* orthorhombic TaI2Cl2 (Immm, #71): r2SCAN+rVV10 energy relative to the most stable decomposition products -21 meV atom⁻¹
* cryolite-type Na3ScCl6: r2SCAN+rVV10 net magnetization 0.00 μB/atom
* NaCaLuF6 (P3): r2SCAN0 net magnetization 0.00 μB/atom
* cubic KCoCl3 (Pm-3m, #221): r2SCAN+U formation energy -1.52 eV/atom